Simulation summary

When Ga3AlPAs3 [Pmm2] (-1.5% uniaxial strain along [010]) is calculated with hybrid DFT (HSE06), the calculated bandgap is 1.84 eV.
When orthorhombic HfRhSi₂ [Pmn2₁] (on the lattice of HfNiSi2) is calculated with DFT (r2SCAN), the calculated bandgap is 0.00 eV.